Calculated properties

B3LYP-D4/C-PCM run on TS1 for H3O⁺ acid hydrolysis of the Si-N bond in SiF3-NHCH3, a SiCN cluster model, in water, 3 further explicit waters, etchant at 1 mol/L, associative path; at this point: Si-O forms finished: Si–N distance to the leaving group = 1.758 Å, imaginary frequency (absolute value) = 41 cm-1, Si-O distance (forming bond) = 3.002 Å, angle θ between the incipient bond and the bond to the leaving group (LG) = 64 deg
ωB97X-D3(BJ) run on product complex of the gas-phase reaction Ti(N(CH3)2)4 + Si(NH2)4 → Ti(N(CH3)2)3(NH2) + Si(NH2)3(N(CH3)2), singlet; second reactant: a molecular model of an amino group; surface modeled: silicon nitride finished: d(Si–N) for the bond formed by the reaction = 1.73 Å, MBO of the Si–N bond that forms in the reaction = 1.03
B3LYP-D4/C-PCM run on first activated complex in the rupture of the Si–N linkage of Si(CH3)2(NH2)-NHSiH3 (cluster representing SiCN) by H2O with the participation of NH3 in the aqueous phase, 3 further explicit waters, etchant at 1 mol/L, associative path; at this point: Si-O forms and H transfer finished: Si–N distance to the leaving group = 1.730 Å, imaginary frequency (absolute value) = 62 cm-1, Si-O distance (forming bond) = 2.871 Å, angle θ between the incipient bond and the bond to the leaving group (LG) = 75 deg
ωB97X-D3(BJ) run on reactant complex of the gas-phase ligand exchange Zr(N(CH3)2)4 + SiH2Cl2 → Zr(N(CH3)2)3Cl + SiH2ClN(CH3)2, spin singlet finished: d(Si–N) for the bond formed by the reaction = 1.80 Å, MBO of the Si–N bond that forms in the reaction = 0.89
B3LYP-D4/C-PCM run on TS1 for HF cleavage of the Si-N bond in Si(NH2)F2-N(SiH3)2, a Si3N4 cluster model, in the presence of HCl in water, 3 further explicit waters, etchant at 1 mol/L, its parts already together, associative path; at this point: Si-F forms and H transfer finished: Si–N distance to the leaving group = 1.680 Å, imaginary frequency (absolute value) = 148 cm-1, Si-F distance (forming bond) = 2.368 Å, angle θ between the incipient bond and the bond to the leaving group (LG) = 83 deg
B3LYP-D4/C-PCM run on first intermediate along the reaction coordinate for breaking the Si-N bond of SiF3-N(SiH3)2 (a cluster representing silicon nitride) with HF2⁻ in aqueous medium, 4 further explicit waters, etchant at 1 mol/L, associative path; at this point: adduct finished: Si–N distance to the leaving group = 1.729 Å
B3LYP-D4/C-PCM run on third intermediate in the aqueous cleavage of the Si-N bond of Si(NHSiH3)2F-NHSiH3 (a cluster model of silicon nitride) by water (helped by acetic acid), 3 further explicit waters, etchant at 1 mol/L, associative path; at this point: adduct finished: Si–N distance to the leaving group = 2.022 Å, new-bond length d(Si–O) = 1.683 Å, angle subtended at the central atom by the added group and the leaving group = 86 deg
B3LYP-D4/C-PCM run on third intermediate in breaking the Si-N bond of the silicon nitride model cluster Si(NH2)2(OH)-NHSiH3 with OH⁻ ions in water, 6 further explicit waters, etchant at 1 mol/L, associative path; at this point: adduct finished: Si–N distance to the leaving group = 1.747 Å
B3LYP-D4/C-PCM run on first transition state in the aqueous cleavage of the Si-N bond of Si(NHSiH3)2(NH2)-NH2 (a cluster model of silicon nitride) by F⁻ with NH4⁺, 3 further explicit waters, etchant at 1 mol/L, its parts already together, associative path; at this point: Si-F forms finished: Si–N distance to the leaving group = 1.718 Å, imaginary frequency (absolute value) = 108 cm-1, Si-F distance (forming bond) = 2.326 Å, angle θ between the incipient bond and the bond to the leaving group (LG) = 80 deg
B3LYP-D4/C-PCM run on second transition state in the aqueous cleavage of the Si-N bond of Si(NHSiH3)2(OH)-NHSiH3 (a cluster model of silicon nitride) by HO2⁻ (keeping its O-O bond), 3 further explicit waters, etchant at 1 mol/L, associative path; at this point: H transfer finished: Si–N distance to the leaving group = 1.742 Å, imaginary frequency (absolute value) = 867 cm-1
B3LYP-D4/C-PCM run on transition state 1 of the aqueous SiF3-N(SiH3)2 + H3PO4 reaction (Si-N cleavage, silicon nitride cluster model), 2 further explicit waters, etchant at 1 mol/L, associative path; at this point: Si-O forms finished: Si–N distance to the leaving group = 1.681 Å, imaginary frequency (absolute value) = 127 cm-1, Si-O distance (forming bond) = 2.560 Å, angle θ between the incipient bond and the bond to the leaving group (LG) = 80 deg
B3LYP-D4/C-PCM run on first transition state in the aqueous cleavage of the Si-N bond of Si(NH2)2-NH in the ring Si(NH2)2NH(SiH2NH)3 (a cluster model of silicon nitride) by HF with H3O⁺, 3 further explicit waters, etchant at 1 mol/L, its parts already together, associative path; at this point: Si-O forms finished: Si–N distance to the leaving group = 1.684 Å, imaginary frequency (absolute value) = 116 cm-1, Si-O distance (forming bond) = 2.479 Å, angle θ between the incipient bond and the bond to the leaving group (LG) = 83 deg
B3LYP-D4/C-PCM run on second transition state in the aqueous cleavage of the Si-N bond of Si(NHSiH3)(NH2)2-NHSiH3 (a cluster model of silicon nitride) by two HF, 3 further explicit waters, etchant at 1 mol/L, its parts already together, associative path; at this point: 2 H transfers finished: Si–N distance to the leaving group = 1.730 Å, imaginary frequency (absolute value) = 919 cm-1
B3LYP-D4/C-PCM run on second saddle point on the aqueous acid-hydrolysis pathway of the Si-N bond in SiF3-N(SiH3)2, a Si3N4 cluster model, with H3O⁺, 2 further explicit waters, etchant at 1 mol/L, associative path; at this point: H transfer finished: Si–N distance to the leaving group = 1.782 Å, imaginary frequency (absolute value) = 1018 cm-1
B3LYP-D4/C-PCM run on intermediate in the aqueous cleavage of the Si-N bond of Si(NH2)2(OH)-NH2 (a cluster model of silicon nitride) by HF2⁻ with NH4⁺, 3 further explicit waters, etchant at 1 mol/L, its parts already together, associative path; at this point: adduct finished: Si–N distance to the leaving group = 2.010 Å, new-bond length d(Si–F) = 1.722 Å, angle subtended at the central atom by the added group and the leaving group = 179 deg
B3LYP-D4/C-PCM run on earliest intermediate of aqueous H3PO4/H3O⁺ cleavage of the Si-N bond of the silicon nitride cluster Si(NH2)2F-N(SiH3)2, 3 further explicit waters, etchant at 1 mol/L, its parts already together, associative path; at this point: adduct finished: Si–N distance to the leaving group = 1.734 Å, new-bond length d(Si–O) = 1.841 Å, angle subtended at the central atom by the added group and the leaving group = 90 deg
B3LYP-D4/C-PCM run on second transition state in the aqueous cleavage of the Si-N bond of Si(CH3)2(NH2)-NHSiH3 (a cluster model of SiCN) by two HF, 3 further explicit waters, etchant at 1 mol/L, its parts already together, associative path; at this point: 2 H transfers finished: Si–N distance to the leaving group = 1.808 Å, imaginary frequency (absolute value) = 746 cm-1
B3LYP-D4/C-PCM run on third transition state for Si–N bond breaking in silicon nitride wet etching by aqueous HF2⁻ (cluster model Si(OH)3-NH2), no further explicit waters, etchant at 1 mol/L, associative path; at this point: Si-N breaks finished: Si–N distance to the leaving group = 2.484 Å, imaginary frequency (absolute value) = 116 cm-1
ωB97X-D3(BJ) run on the product complex of the gas-phase ligand exchange Sb(N(CH3)2)3 + Si2H6 → SbH(N(CH3)2)2 + CH3N(CH3)SiH2SiH3, singlet finished: d(Si–N) for the bond formed by the reaction = 1.75 Å, MBO of the Si–N bond that forms in the reaction = 0.98
B3LYP-D4/C-PCM run on intermediate along the aqueous pathway breaking the Si–N bond of the Si3N4 model cluster Si(OH)3-NH2 with HF, 6 further explicit waters, etchant at 1 mol/L, associative path; at this point: adduct finished: Si–N distance to the leaving group = 1.963 Å, new-bond length d(Si–F) = 1.708 Å, angle subtended at the central atom by the added group and the leaving group = 179 deg
ωB97X-D3(BJ) run on gas-phase reaction Si(CH3)2(N(CH3)2)2 + Si(OH)3(Si(OH)3) → Si(CH3)2(N(CH3)2)(Si(OH)3) + Si(OH)3(N(CH3)2), second reactant: a molecular model of an oxygen vacancy, which is an Si-Si bond; surface modeled: silica finished: first reactant's reacting Si–N bond length = 1.73 Å, MBO(Si–N) for the reacting bond in the first reactant = 1.09, Hirshfeld stockholder charge of the first reactant's silicon atom = 0.43 e, Si-Si bond length (reacting bond, second reactant) = 2.32 Å, Mayer bond index of the reacting Si–Si bond of the second reactant = 0.88, q_Hirshfeld(Si) at the reaction site in reactant 2 = 0.42 e
B3LYP-D4/C-PCM run on third transition state in the aqueous cleavage of the Si-N bond of Si(NH2)(OH)2-N(SiH3)2 (a cluster model of silicon nitride) by HF2⁻ with NH4⁺, 3 further explicit waters, etchant at 1 mol/L, its parts already together, associative path; at this point: H transfer finished: Si–N distance to the leaving group = 1.926 Å, imaginary frequency (absolute value) = 1130 cm-1
ωB97X-D3(BJ) run on product complex of the gas-phase reaction Si(CH3)3(NHSi(CH3)3) + Si(NH2)(OSiH3)3 → Si(CH3)3(NH2) + Si(CH3)3(NHSi(OSiH3)3), singlet; second reactant: a molecular model of an amino group on oxide; surface modeled: silicon oxynitride finished: Si-N distance (shorter bond that the reaction breaks) = 3.80 Å, Si-N Mayer bond order (shorter bond that the reaction breaks) = 0.00, Si-N distance (longer bond that the reaction breaks) = 3.95 Å, Si-N Mayer bond order (longer bond that the reaction breaks) = 0.00, r(Si–N) for the shorter of the bonds formed in the reaction = 1.68 Å, Mayer BO of the shorter Si-N bond created by the reaction = 1.28
B3LYP-D4/C-PCM run on transition state 2 of the aqueous SiF3-NHSiF3 + H3PO4 reaction (Si-N cleavage, silicon nitride cluster model), 3 further explicit waters, etchant at 1 mol/L, associative path; at this point: Si-O forms finished: Si–N distance to the leaving group = 1.740 Å, imaginary frequency (absolute value) = 71 cm-1, Si-O distance (forming bond) = 2.868 Å, angle θ between the incipient bond and the bond to the leaving group (LG) = 80 deg
ωB97X-D3(BJ) run on homogeneous gas-phase protolytic reaction between SiCl(CH3)(NH2)2 and NH3 producing SiCl(NH2)3 and CH4 finished: length of the new silicon–nitrogen bond in the first reaction product = 1.71 Å, Mayer bond order of the first product's new silicon–nitrogen bond = 1.23, Si Hirshfeld charge (first product) = 0.44 e, H-C bond length in the second product (bond formed by the reaction) = 1.10 Å, Mayer's bond order for the new hydrogen-carbon bond in the second-listed product = 1.00
B3LYP-D4/C-PCM run on the first transition state in the aqueous cleavage of the Si-N bond of Si(CH3)2(NH2)-NHSiH3 (a cluster model of SiCN) by F⁻ with NH4⁺, 3 further explicit waters, etchant at 1 mol/L, its parts already together, associative path; at this point: Si-F forms and H transfer finished: Si–N distance to the leaving group = 1.955 Å, imaginary frequency (absolute value) = 1083 cm-1, Si-F distance (forming bond) = 1.910 Å, angle θ between the incipient bond and the bond to the leaving group (LG) = 173 deg
B3LYP-D4/C-PCM run on second transition state in the aqueous cleavage of the Si-N bond of Si(NH2)(OH)2-N(SiH3)2 (a cluster model of silicon nitride) by HO2⁻ (keeping its O-O bond), 3 further explicit waters, etchant at 1 mol/L, associative path; at this point: H transfer finished: Si–N distance to the leaving group = 1.765 Å, imaginary frequency (absolute value) = 883 cm-1
B3LYP-D4/C-PCM run on second intermediate that forms as water, with the help of NH3, splits the Si–N bond of the silicon nitride model cluster Si(OH)2F-NHSiH3 in aqueous solution, 3 further explicit waters, etchant at 1 mol/L, associative path; at this point: adduct finished: Si–N distance to the leaving group = 1.987 Å
B3LYP-D4/C-PCM run on sixth transition state in the aqueous cleavage of the Si-N bond of Si(NH2)F2-N(SiH3)2 (a cluster model of silicon nitride) by H2PO4⁻, 3 further explicit waters, etchant at 1 mol/L, associative path; at this point: Si-N breaks finished: Si–N distance to the leaving group = 2.673 Å, imaginary frequency (absolute value) = 58 cm-1
B3LYP-D4/C-PCM run on first intermediate along the reaction coordinate for breaking the Si-N bond of Si(NH2)3-NH2 (a cluster representing silicon nitride) with HF2⁻ in aqueous medium, no further explicit waters, etchant at 1 mol/L, associative path; at this point: adduct finished: Si–N distance to the leaving group = 1.747 Å, new-bond length d(Si–F) = 1.739 Å, angle subtended at the central atom by the added group and the leaving group = 91 deg
ωB97X-D3(BJ) run on reactant complex of the gas-phase protolysis SiH(N(CH3)2)3 + HCl → SiHCl(N(CH3)2)2 + HN(CH3)2, spin singlet finished: Si–N distance (bond broken in the reaction) = 1.82 Å, Mayer bond order of the Si–N bond broken in the reaction = 0.86, H–Cl distance (bond broken in the reaction) = 1.71 Å, Mayer bond order of the H–Cl bond broken in the reaction = 0.52, d(Si–Cl) for the bond formed by the reaction = 3.97 Å, MBO of the Si–Cl bond that forms in the reaction = 0.04
B3LYP-D4/C-PCM run on first TS of Si-N bond scission by the H2PO4⁻ ion in aqueous solution (Si(NH2)(OH)2-NHSiH3 cluster model of silicon nitride), 3 further explicit waters, etchant at 1 mol/L, associative path; at this point: Si-O forms finished: Si–N distance to the leaving group = 1.700 Å, imaginary frequency (absolute value) = 100 cm-1, Si-O distance (forming bond) = 2.400 Å, angle θ between the incipient bond and the bond to the leaving group (LG) = 77 deg